Calculated properties

* gaseous Cr(CO)4(NH3), name: amminetetracarbonylchromium: binary-encounter-Bethe (BEB) theory on Hartree-Fock orbitals with an ωB97M-V threshold (remark: not checked against measurements; its ionization threshold is unsure) total electron-impact ionization cross section at 50 eV 14.9 Å², total electron-impact ionization cross section at 70 eV 16.7 Å², total electron-impact ionization cross section at 100 eV 17.3 Å², total electron-impact ionization cross section at 200 eV 15.0 Å², total electron-impact ionization cross section at 500 eV 9.45 Å², total electron-impact ionization cross section at 1000 eV 5.90 Å²
* gaseous WCp(CO), name: carbonyl(cyclopentadienyl)tungsten: binary-encounter-Bethe (BEB) theory on G0W0 levels//ωB97X-D3(BJ) (remark: not checked against measurements; a ground state's spin is unsure) total electron-impact ionization cross section at 50 eV 20.4 Å², total electron-impact ionization cross section at 70 eV 21.3 Å², total electron-impact ionization cross section at 100 eV 20.6 Å², total electron-impact ionization cross section at 200 eV 16.3 Å², total electron-impact ionization cross section at 500 eV 9.58 Å², total electron-impact ionization cross section at 1000 eV 5.81 Å²